First-principles data

Crystal; Space group; System; Functional; Minimum H-Mo distance [Å]
Mo; Im-3m; pair of substitutional chlorine (replacing molybdenum) and interstitial hydrogen atoms, supercell of 108 sites, d_pair = 2.20 Å, no host neighbors in common, CN(H–Mo) = 3; DFT (r2SCAN); 1.84